r2SCAN predicts that CuP<sub>2</sub>O<sub>6</sub> (space group C2) (metal: Li, role: cathode) has a mean voltage with Li down to 1.5 V of 3.00 V, a capacity for Li down to 1.5 V of 545 mAh/g and a change of volume with Li down to 1.5 V of 17 %.
r2SCAN+U+rVV10 predicts that Li<sub>13</sub>Cr<sub>5</sub>O<sub>18</sub> (space group Fdd2) (metal: Li, role: cathode, start: crystal) (remark: the crystal is unstable) has a mean voltage with Li down to 1.5 V of 2.50 V.